Computed values

formula & case & method & remark & result \\
\hline
gaseous Mo(O)Me4 & - & PBE0-D3(BJ) & - & molecular dipole moment 2.11 D; E_HOMO -7.27 eV; theoretical ε_LUMO − ε_HOMO 4.59 eV; zero-point correction 384.2 kJ mol⁻¹; S°(298 K) 417 J/(mol K); ω of the strongest IR band (harmonic) 1055 cm^-1 \\
gaseous 4-CF3C6H4NH2 & name: 4-(trifluoromethyl)aniline & ωB97M-V without VV10//ωB97X-D3(BJ) & - & electric dipole moment 4.60 D; isotropic static electronic polarizability 14.3 Å3 \\
gaseous Mg(C8H21N2Si)2 (C8H21N2Si has SMILES CN(C)CCC[N-][Si](C)(C)C) & from the crystal with space group P-1, 4 formula units per primitive cell & rev-vdW-DF2 & - & electric dipole moment 6.11 D; mean Mg-N bond length 2.104 Å \\
gaseous HfCp(OH)3 & - & PBE0-D3(BJ) & - & molecular dipole moment 2.93 D; E_HOMO -7.31 eV; theoretical ε_LUMO − ε_HOMO 6.95 eV; zero-point correction 318.0 kJ mol⁻¹; S°(298 K) 472 J/(mol K); ω of the strongest IR band (harmonic) 352 cm^-1 \\
gaseous Ti(HCOO)Br3 & - & ωB97X-D3(BJ) & - & electric dipole moment 2.56 D \\
an isolated pair of neutral Kr and Hf atoms & lowest electronic state found, positive if the Hf end is positive & scalar-relativistic r2SCAN & - & dipole moment at R = 2.4 Å -3.08 D; dipole moment at R = 2.6 Å -2.45 D; dipole moment at R = 2.8 Å -2.06 D; dipole moment at R = 3 Å -1.64 D; dipole moment at R = 3.25 Å -1.16 D; dipole moment at R = 3.5 Å -0.77 D \\
gaseous CHF2CF2 & name: 1,1,2,2-tetrafluoroethyl radical & ωB97M-V without VV10//ωB97X-D3(BJ) & - & electric dipole moment 1.59 D \\
gaseous RuF4 & - & ωB97X-D3(BJ) & - & electric dipole moment 0.00 D \\
gaseous SiCl2(CO) & name: carbonyldichlorosilicon & ωB97M-V without VV10//ωB97X-D3(BJ) & - & electric dipole moment 1.82 D \\
an isolated pair of neutral V and Bi atoms & lowest electronic state found, positive if the Bi end is positive & scalar-relativistic r2SCAN & - & dipole moment at R = 2.2 Å -3.48 D; dipole moment at R = 2.4 Å -3.62 D \\
gaseous Mo(NtBu)2Br2 & name: dibromobis(tert-butylimido)molybdenum & ωB97M-V without VV10//ωB97X-D3(BJ) & - & electric dipole moment 4.82 D \\
gaseous CF2O & - & PBE0-D3(BJ) & - & μ 1.10 D; E_HOMO -10.40 eV; theoretical HOMO–LUMO separation 9.94 eV; vibrational zero-point energy 37.5 kJ mol⁻¹; S°(298 K) 259 J/(mol K) \\
gaseous MoOCl3I & - & ωB97X-D3(BJ) & - & electric dipole moment 0.33 D \\
gaseous EtPO3H2 & name: ethylphosphonic acid & ωB97M-V without VV10//ωB97X-D3(BJ) & - & electric dipole moment 1.47 D; isotropic static electronic polarizability 8.74 Å3 \\
gaseous Al(EtCp)Me & name: (ethylcyclopentadienyl)(methyl)aluminium & ωB97M-V without VV10//ωB97X-D3(BJ) & - & electric dipole moment 1.23 D \\
Cl–V pair (neutral atoms, isolated) & lowest electronic state found, positive if the V end is positive & scalar-relativistic r2SCAN & - & dipole moment at R = 1.1 Å 0.73 D; dipole moment at R = 1.2 Å 0.52 D; dipole moment at R = 1.3 Å 0.94 D; dipole moment at R = 1.4 Å 1.08 D; dipole moment at R = 1.5 Å 1.29 D; dipole moment at R = 1.6 Å 1.48 D \\
gaseous SnH3(CF3) & name: trihydrido(trifluoromethyl)tin & ωB97M-V without VV10//ωB97X-D3(BJ) & - & electric dipole moment 2.55 D \\
gaseous WF4(OH)2 & - & PBE0-D3(BJ) & - & molecular dipole moment 3.03 D; E_HOMO -10.68 eV; theoretical ε_LUMO − ε_HOMO 7.11 eV; zero-point correction 96.2 kJ mol⁻¹; S°(298 K) 399 J/(mol K); ω of the strongest IR band (harmonic) 686 cm^-1 \\
gaseous PtClF5 & - & ωB97X-D3(BJ) & - & electric dipole moment 4.29 D \\
gaseous GaMe2(OiPr) & - & PBE0-D3(BJ) & - & molecular dipole moment 1.54 D; E_HOMO -7.43 eV; theoretical ε_LUMO − ε_HOMO 7.00 eV; zero-point correction 444.9 kJ mol⁻¹; S°(298 K) 447 J/(mol K); ω of the strongest IR band (harmonic) 1166 cm^-1 \\
H–V pair (neutral atoms, isolated) & lowest electronic state found, positive if the V end is positive & scalar-relativistic r2SCAN & - & dipole moment at R = 0.25 Å 0.07 D; dipole moment at R = 0.3 Å 0.11 D; dipole moment at R = 0.35 Å 0.21 D; dipole moment at R = 0.4 Å 0.34 D; dipole moment at R = 0.45 Å 0.50 D; dipole moment at R = 0.5 Å 0.65 D \\
gaseous Sb(SiMe3) & name: (trimethylsilyl)antimony & ωB97M-V without VV10//ωB97X-D3(BJ) & - & electric dipole moment 1.38 D \\
gaseous Mo(CO)(N2) & name: carbonyl(dinitrogen)molybdenum & ωB97M-V without VV10//ωB97X-D3(BJ) & a ground state's spin is unsure & electric dipole moment 2.52 D \\
gaseous NbCl4(OiPr) & - & PBE0-D3(BJ) & - & molecular dipole moment 4.78 D; E_HOMO -8.53 eV; theoretical ε_LUMO − ε_HOMO 5.39 eV; zero-point correction 272.8 kJ mol⁻¹; S°(298 K) 489 J/(mol K); ω of the strongest IR band (harmonic) 1047 cm^-1 \\
gaseous Ga(CH5N)H3 (CH5N has SMILES CN) & from the crystal with space group C2/c, 4 formula units per primitive cell & rev-vdW-DF2 & - & electric dipole moment 4.97 D; lowest vibrational frequency in the harmonic approximation 86 cm^-1; mean Ga-N bond length 2.146 Å \\
gaseous TeOF3 & name: trifluorooxotellurium & ωB97M-V without VV10//ωB97X-D3(BJ) & - & electric dipole moment 3.08 D \\
Mg–K pair (neutral atoms, isolated) & lowest electronic state found, positive if the K end is positive & scalar-relativistic r2SCAN & - & dipole moment at R = 0.125 Å -1.85 D; dipole moment at R = 0.15 Å -2.48 D; dipole moment at R = 0.2 Å -2.08 D; dipole moment at R = 0.25 Å 2.74 D; dipole moment at R = 0.3 Å 0.88 D; dipole moment at R = 0.35 Å -0.45 D \\
an isolated pair of neutral Ge and As atoms & lowest electronic state found, positive if the As end is positive & scalar-relativistic r2SCAN & - & dipole moment at R = 1.2 Å 0.01 D; dipole moment at R = 1.3 Å -0.14 D; dipole moment at R = 1.4 Å -0.29 D; dipole moment at R = 1.5 Å -0.43 D; dipole moment at R = 1.6 Å -0.55 D; dipole moment at R = 1.8 Å -0.78 D \\
O–Ne pair (neutral atoms, isolated) & lowest electronic state found, positive if the Ne end is positive & scalar-relativistic r2SCAN & - & dipole moment at R = 0.3 Å -1.33 D; dipole moment at R = 0.35 Å -1.10 D; dipole moment at R = 0.4 Å -1.41 D; dipole moment at R = 0.45 Å -1.40 D; dipole moment at R = 0.5 Å -0.05 D; dipole moment at R = 0.6 Å 5.50 D \\
gaseous ZnH(hmds) & hmds: bis(trimethylsilyl)amido & PBE0-D3(BJ) & - & molecular dipole moment 0.10 D; E_HOMO -6.78 eV; theoretical ε_LUMO − ε_HOMO 6.44 eV; zero-point correction 616.8 kJ mol⁻¹; S°(298 K) 556 J/(mol K); ω of the strongest IR band (harmonic) 1003 cm^-1 \\
gaseous Zn(nPr)Cl & - & PBE0-D3(BJ) & - & molecular dipole moment 2.92 D; E_HOMO -7.96 eV; theoretical ε_LUMO − ε_HOMO 7.33 eV; zero-point correction 248.1 kJ mol⁻¹; S°(298 K) 364 J/(mol K); ω of the strongest IR band (harmonic) 3098 cm^-1 \\
gaseous Si(OH)4 & - & PBE0-D3(BJ) & - & molecular dipole moment 0.00 D; E_HOMO -9.19 eV; theoretical ε_LUMO − ε_HOMO 8.68 eV; zero-point correction 152.9 kJ mol⁻¹; S°(298 K) 331 J/(mol K); ω of the strongest IR band (harmonic) 841 cm^-1 \\